{"compound": "TaV3Si3Ge", "space_group": "Pm", "method": "PET-MAD-S 1.6 (machine-learned potential)", "remark": "doubtful: it relaxed to a cell whose proportions differ from the given one's by over 8%", "formation energy [eV/atom]": -0.24}
{"compound": "elemental antimony", "space_group": "P4/mmm", "method": "WC", "remark": "doubtful: it includes the strain energy of another functional's geometry", "energy relative to the I41/amd structure [meV/atom]": -68.13}
{"compound": "GaBAsSb", "space_group": "R3m", "method": "GGA-PBEsol", "mean electron effective mass [m_e]": 0.30}
{"compound": "W2ReO9", "space_group": "Cmmm", "method": "DFT-LDA", "remark": "without LO-TO splitting", "highest zone-center phonon frequency [cm-1]": 1007}
{"compound": "Cd2AsI", "system": "nanosheet", "method": "HSE06@PBE", "theoretical band gap [eV]": 0.93}
{"compound": "Hf3NbFe8", "space_group": "P3m1", "system": "ferromagnetic", "method": "r2SCAN meta-GGA", "volume [Å³/atom]": 14.3}
{"compound": "titanium(IV) oxide", "space_group": "P3221", "system": "-2.4% equibiaxial strain in (11-20)", "method": "GFN1-xTB (tight binding)", "energy relative to the unstrained cell [meV/atom]": 2.694, "mean in-plane stress, positive in tension [GPa]": -0.394}
{"compound": "TaVO5", "space_group": "I4mm", "method": "GGA-PBE", "formation energy [eV/atom]": -2.42}